First-principles data

| compound | space group | theory | result |
|---|---|---|---|
| ScFeC$_{2}$ | #129 | r²SCAN | electrons per atom (filled shells, Sc 3d) 1.8; band centre from the Fermi level (filled shells, Sc 3d) -3.27 eV; electrons per atom (filled shells, Fe 3d) 6.7; band centre from the Fermi level (filled shells, Fe 3d) -2.65 eV; electrons per atom (filled shells, C 2p) 3.3; band centre from the Fermi level (filled shells, C 2p) -5.12 eV |
| C13H8AuN3S2 | C2, #5 | r2SCAN+rVV10 | electrons per atom (filled shells, H 1s) 0.7; band centre from the valence band top (filled shells, H 1s) -6.14 eV; electrons per atom (filled shells, S 3p) 4.2; band centre from the valence band top (filled shells, S 3p) -2.36 eV |
| C$_{14}$H$_{9}$Cu$_{2}$N$_{5}$S$_{2}$ | #2 | r2SCAN+rVV10 | electrons per atom (filled shells, Cu 3d) 9.7; band centre from the valence band top (filled shells, Cu 3d) -1.50 eV; electrons per atom (filled shells, C 2p) 2.5; band centre from the valence band top (filled shells, C 2p) -6.11 eV; electrons per atom (filled shells, N 2p) 3.5; band centre from the valence band top (filled shells, N 2p) -5.83 eV |
| La3RuAg | Pnma | r²SCAN | electrons per atom (filled shells, La 5d) 2.1; band centre from the Fermi level (filled shells, La 5d) -1.76 eV; electrons per atom (filled shells, La 4f) 0.2; band centre from the Fermi level (filled shells, La 4f) -1.87 eV; electrons per atom (filled shells, Ru 4d) 7.3; band centre from the Fermi level (filled shells, Ru 4d) -2.34 eV |